First-principles data

Compound  Symmetry  System  Theory  Result  experiment
K3Pb5ThF17  P1  (10-2) surface  r2SCAN meta-GGA  E_surf 0.38 J/m²  -
Ca2HfN2  R-3m, rhombohedral  -  r2SCAN+rVV10, for the best-conducting or the mean polarisation  lowest plasmon energy (best-conducting or mean polarization) 2.29 eV  -
Sc5Si2S3  C2/m  pair: S Si  a learned potential, in random cells that it relaxed and DFT didn't  ordering energy ΔE_ord from a machine-learned interatomic potential, in cells optimised with that potential and not with DFT 29 meV/atom  -
Cs2Tl8Al10HfGe9O40  P-4  -  HSE06 hybrid DFT  calculated electronic band gap 4.80 eV  -
2H-strontium nickelate  -  -  r2SCAN meta-GGA  calculated minimum vertical gap between the valence and conduction bands 1.85 eV  -
Mo(PO4)N  P4/n, tetragonal  -  r2SCAN+rVV10  modulus of elasticity in shear 57 GPa; Young's modulus of elasticity 128 GPa  -
LaSbTe3  Pnma, orthorhombic  -  rev-vdW-DF2  heat of formation -0.83 eV atom⁻¹  -
LiZn3AlO8H8Br4Cl2  P1, triclinic  -  r2SCAN+rVV10  volume per atom 13.6 A^3/atom  -
MgAs2Te2Se2  R-3m  -  phonons at Γ and the response to a field (r2SCAN+rVV10)  zero-frequency dielectric constant ε(0) given to AMSET 117.7; effective polar optical phonon energy 24 meV  -
BaPt5  P6/mmm, hexagonal  (21-31) surface plane  r2SCAN meta-GGA  E_surf 1.50 J/m²  -
W2Re4CN  P-6m2, hexagonal  -  DFT (PBEsol)  volume per atom 12.4 A^3/atom  -
ordered Ga2Te1.5Se1.5  P1, triclinic  -  r2SCAN+rVV10  ΔE vs. competing phases 19 meV/atom  -
CuPtO2  Pmmm, orthorhombic  -  r2SCAN+U  heat of formation -0.66 eV atom⁻¹  -
molybdenum dioxydifluoride (MoO2F2)  R32, rhombohedral  -  r2SCAN meta-GGA  heat of formation -2.39 eV atom⁻¹  MoO2F2 (phase not stated): formation enthalpy = -1200 kJ/mol (298 K)
GaGeAs  P3m1, trigonal  -  r2SCAN+rVV10  volume per atom 22.6 A^3/atom  -
MgMn4Be10As10  C2/m, monoclinic  -  r2SCAN meta-GGA  modulus of elasticity in shear 49 GPa; Young's modulus of elasticity 122 GPa  -
ZrNbGe  I4/mmm, tetragonal  -  DFT (PBEsol)  magnetic moment per atom 0.00 Bohr magnetons per atom  -
TiTaB2  Pmc21, orthorhombic  (021) surface plane  DFT (PBEsol)  E_surf 3.53 J/m²  -
CdSeS  P213, cubic  temperature: 600, bands: hse06, carriers: holes, doping: 19  phonons at Γ and the response to a field (r2SCAN+rVV10)  zero-frequency dielectric constant ε(0) given to AMSET 14.0; effective polar optical phonon energy 21 meV  -
Sn2GeTe3  P3m1, trigonal  temperature: 600, bands: hse06, carriers: electrons, doping: 19  strained cells' stresses (r2SCAN+rVV10)  longitudinal modulus used as AMSET input 67 GPa  -
DyCo2B2  I4/mmm, tetragonal  (103) surface plane, NM calculation  r2SCAN meta-GGA  E_vac − EF 3.94 eV  -
CsHgScTeSe2  Cmcm, orthorhombic  -  HSEsol, of the electrons alone, at long wavelengths  birefringence magnitude 0.667; RI 2.520  -
ZrNb9  P4/m, tetragonal  (100) surface plane, a different cut  r2SCAN meta-GGA  E_surf 2.16 J/m²  -
ordered Ba0.125Sr0.875AcGaTiO6  F-43m, cubic  -  PBE0  calculated electronic band gap 5.61 eV  -